With DFT (r2SCAN), we obtain for the (11-20) surface of Mg4Se3S (space group R3m) an ionization potential of 6.37 eV.